Simulation summary

SrGa2Si2O8 [C2/c] / r²SCAN / net magnetic moment μ: 0.00 μ_B/atom